First-principles data

r²SCAN predicts that the (11-20) surface of V2CGe in R3m, No. 160 (5.9 Å thick layer) has a work function of 4.01 eV.